Crystal	Space group	System	Method	Remark	Solute-vacancy binding energy (positive if they attract) [eV]
tantalum nitride Ta$_{2}$N	P-31m	vacancy-mediated La diffusion, on the Ta sublattice, in a pair with one Ta vacancy	RPBE on r²SCAN geometries	not checked against measurements	0.79
tantalum carbide TaC	Fm-3m	vacancy-mediated Bi diffusion, on the Ta sublattice, in a pair with one Ta vacancy	optB86b-vdW on r²SCAN geometries	not checked against measurements	0.12
Ru2Al3	I4/mmm	Mg migration by the vacancy mechanism, on Al's site, paired with a vacancy of Al	RPBE on r²SCAN geometries	not checked against measurements	0.14
NbN	P-6m2	Mn migration by the vacancy mechanism, on N's site, paired with a vacancy of N	optB86b-vdW on r²SCAN geometries	not checked against measurements	0.64
rhodium silicide RhSi	Pnma	vacancy-mediated Zn diffusion, at a Si lattice site with a paired Si vacancy, cell axes ordered b < a < c	optB86b-vdW on r²SCAN geometries	not checked against measurements	0.12
RuAl	Pm-3m	La migration by the vacancy mechanism, on Al's site, paired with a vacancy of Al	PBEsol on r²SCAN geometries	not checked against measurements; a structure wasn't relaxed in its final electronic state; the vacancy wasn't relaxed in its final electronic state; in the lowest pair an atom of Ru has filled the Al vacancy and left its own site empty	0.91
tantalum nitride TaN	P-6m2	vacancy-mediated Pt diffusion, on the N sublattice, in a pair with one N vacancy	r2SCAN	not checked against measurements; the host rearranges differently round the pair and the lone vacancy	1.12
nickel silicide Ni$_{3}$Si	Pm-3m	vacancy-mediated Ca diffusion, on the Ni sublattice, in a pair with one Ni vacancy	PBEsol on r²SCAN geometries	not checked against measurements; the host rearranges differently round the pair and the lone vacancy; in the lowest pair an atom of Si has filled the Ni vacancy and left its own site empty	1.35
molybdenum silicide Mo$_{3}$Si	Pm-3n	vacancy-mediated Ta diffusion, on the Mo sublattice, in a pair with one Mo vacancy	RPBE on r²SCAN geometries	not checked against measurements	0.15
NbAl3	I4/mmm	Pd migration by the vacancy mechanism, on Al's site, paired with a vacancy of Al	RPBE on r²SCAN geometries	not checked against measurements	-0.22
Ti3SiC2	P63/mmc	Cd migration by the vacancy mechanism, on Si's site, paired with a vacancy of Si	r2SCAN	not checked against measurements	-0.04
OsAl	Pm-3m	Li migration by the vacancy mechanism, on Os's site, paired with a vacancy of Os	optB86b-vdW on r²SCAN geometries	not checked against measurements	0.26
titanium carbide TiC	Fm-3m	vacancy-mediated Be diffusion, on the Ti sublattice, in a pair with one Ti vacancy	PBEsol on r²SCAN geometries	not checked against measurements	1.16
IrAl intermetallic	Pm-3m	vacancy-mediated Mg diffusion, on the Ir sublattice, in a pair with one Ir vacancy	PBEsol on r²SCAN geometries	not checked against measurements	0.10
molybdenum carbide MoC	P-6m2	vacancy-mediated Ir diffusion, on the Mo sublattice, in a pair with one Mo vacancy	RPBE on r²SCAN geometries	not checked against measurements	0.52
VN	P-6m2	Ta migration by the vacancy mechanism, on V's site, paired with a vacancy of V	PBEsol on r²SCAN geometries	not checked against measurements	0.63
Ti5Si3	P63/mcm	Ga migration by the vacancy mechanism, on Ti's site, paired with a vacancy of Ti	PBEsol on r²SCAN geometries	not checked against measurements	0.26
AuAl2	Fm-3m	Mn migration by the vacancy mechanism, on Al's site, paired with a vacancy of Al	PBEsol on r²SCAN geometries	not checked against measurements	0.02
titanium aluminum carbide Ti$_{2}$AlC	P6$_{3}$/mmc	vacancy-mediated Ca diffusion, on the Al sublattice, in a pair with one Al vacancy	r2SCAN	not checked against measurements; a structure wasn't relaxed in its final electronic state	0.02
iridium silicide IrSi	Pnma	vacancy-mediated Y diffusion, at an Ir lattice site with a paired Ir vacancy, cell axes ordered b < a < c	RPBE on r²SCAN geometries	not checked against measurements; the host rearranges differently round the pair and the lone vacancy; in the lowest pair an atom of Si has filled the Ir vacancy and left its own site empty	0.66
Ti	P63/mmc	Rh migration by the vacancy mechanism, on Ti's site, paired with a vacancy of Ti	RPBE on r²SCAN geometries	not checked against measurements	0.18
ScAl intermetallic	Pm-3m	vacancy-mediated Sn diffusion, on the Al sublattice, in a pair with one Al vacancy	r2SCAN	not checked against measurements	0.22
palladium silicide Pd$_{2}$Si	P-62m	vacancy-mediated Cd diffusion, on the Pd sublattice, in a pair with one Pd vacancy	optB86b-vdW on r²SCAN geometries	not checked against measurements	0.13
hafnium carbide HfC	Fm-3m	vacancy-mediated Co diffusion, on the Hf sublattice, in a pair with one Hf vacancy	optB86b-vdW on r²SCAN geometries	not checked against measurements	1.58
molybdenum phosphide MoP	P-6m2	vacancy-mediated Os diffusion, on the P sublattice, in a pair with one P vacancy	r2SCAN	not checked against measurements; the host rearranges differently round the pair and the lone vacancy	0.93
RuTi intermetallic	Pm-3m	vacancy-mediated Cr diffusion, on the Ti sublattice, in a pair with one Ti vacancy	RPBE on r²SCAN geometries	not checked against measurements	0.07
iridium oxide IrO$_{2}$	P4$_{2}$/mnm	vacancy-mediated Pd diffusion, on the Ir sublattice, in a pair with one Ir vacancy	RPBE on r²SCAN geometries	not checked against measurements; a structure wasn't relaxed in its final electronic state	0.07
tantalum carbide Ta$_{2}$C	P-3m1	vacancy-mediated Mg diffusion, on the Ta sublattice, in a pair with one Ta vacancy	r2SCAN	not checked against measurements	0.74